{"compound": "Zr2CsSe6", "space_group": "Immm, orthorhombic", "method": "r²SCAN", "formation energy per atom [eV atom⁻¹]": -1.36}
{"compound": "PdFe3", "space_group": "R-3m, rhombohedral", "method": "r²SCAN", "calculated band-gap energy [eV]": 0.00}
{"compound": "TiCrBr6", "space_group": "P-31c, trigonal", "method": "r2SCAN+rVV10", "calculated band-gap energy [eV]": 0.57}
{"compound": "TaNa3S4", "space_group": "R3c, rhombohedral", "method": "PBE", "D_calc [g/cm^3]": 3.28, "signed distance to the hull of all other phases (positive above) [meV atom⁻¹]": 25, "cohesive energy per atom [eV atom⁻¹]": 4.09}
{"compound": "Au3CsS2", "space_group": "P6_3/mmc, hexagonal", "method": "r²SCAN", "D_calc [g/cm^3]": 6.24, "signed distance to the hull of all other phases (positive above) [meV atom⁻¹]": 50, "cohesive energy per atom [eV atom⁻¹]": 3.33}
{"compound": "BiZnBaSb", "space_group": "I4/mmm, tetragonal", "method": "r²SCAN", "volume [A^3/atom]": 31.5}
{"compound": "Mn3Bi2O8F2", "space_group": "C2/m, monoclinic", "method": "r²SCAN", "formation energy per atom [eV atom⁻¹]": -1.95}
{"compound": "ZnYGe", "space_group": "P6_3/mmc, hexagonal", "method": "r²SCAN", "formation energy per atom [eV atom⁻¹]": -0.74}
{"compound": "LiSbSiO5", "space_group": "Cc, monoclinic", "method": "r²SCAN", "calculated band-gap energy [eV]": 3.90}
{"compound": "NiCs2O3", "space_group": "Cmc2_1, orthorhombic", "method": "r2SCAN+rVV10", "largest local moment [μB]": 1.96, "net magnetization [T]": 0.35}
{"compound": "Ga2FeF9", "space_group": "P-3m1, trigonal", "method": "r2SCAN+U", "remark": "the magnetic order is undecided", "magnetic moment [μB/atom]": 0.00}
{"compound": "Au2TbSi2", "space_group": "I4/mmm, tetragonal", "method": "r²SCAN", "D_calc [g/cm^3]": 11.02, "signed distance to the hull of all other phases (positive above) [meV atom⁻¹]": 2, "DOS(E_F) [per eV per atom]": 0.23}